- Ba3Sr3Mg3Zn2HgN3 (space group Pmmm): hybrid DFT (HSE06) volume per atom 26.1 A^3/atom
- Rb2Si2Se5 (space group C2/c): DFT (PBEsol) lattice parameter along the a axis 16.09 angstrom, b-axis lattice constant 15.93 angstrom, lattice constant c 9.277 angstrom, ρ 3.548 g cm⁻³, avg. NN distance rNN 2.495 angstrom, β (conventional cell) 101.8 deg
- V3W3N4 (space group P4mm), neutral N vacancy (Vac_N) (site 3 of 4), 40-atom simulation cell, with respect to the elemental phases: DFT (PBEsol) E_f 0.59 eV
- TiNbV4 (space group F-43m): DFT (PBEsol) density of states N(E) averaged over approximately EF ± 0.4 eV 1.574 states/eV per atom
- LaYAl2 (space group P4/mmm), In at the Al position (In_Al), 1 out of 16: EV93 density of states N(E) averaged over approximately EF ± 0.4 eV 0.512 states/eV per atom
- NbPd (110) (space group P4/mmm), 5.9 Å thin film: DFT-LDA E_vac − EF 4.68 eV
- Na4NpO5 (space group I4/m), Cl at the O position (Cl_O) (6-fold site), 1 out of 20: TASK net spin magnetization integrated over the cell 5 Bohr magnetons, maximum local spin moment 1.750 Bohr magnetons
- CsK2I2Br (space group Cmmm): AM05 (remark: doubtful: it includes the strain energy of another functional's geometry) E_f -1.60 eV/atom